Computed values

C₅H₅O₄Cl (space group P1̄) by r²SCAN+rVV10 → hole mass (at 19° from a) 4.0 m_e, hole mass (at 25° from [01−1]) 8.2 m_e, hole mass (at 23° from [011]) 21 m_e
Nb3WMn8 (space group P3m1) by r2SCAN → volume 14.4 Å³/atom
MgNi (space group P6₃/mmc) by r2SCAN → states at the Fermi level 0.64 per eV per atom
AgClF₂ (space group P1̄) by r²SCAN+rVV10 → mean Bader charge (Ag) 1.24 e, mean Bader charge (Cl) 0.02 e, mean Bader charge (F) -0.63 e
YScRh₂ (space group P4/mmm) by r2SCAN → states at the Fermi level 0.34 per eV per atom
BeAm₂Si₂O₇ (space group P4̄2₁m) by HSE06 → calculated least direct gap 1.57 eV
V₂CoRh₃ (space group Cmmm) by r2SCAN → volume 13.1 Å³/atom
LaY2ScBi4 (space group P2/m) by r²SCAN+rVV10 → quadrupole coupling size (Sc) 1.17 MHz, highest NQR line (Sc) 0.247 MHz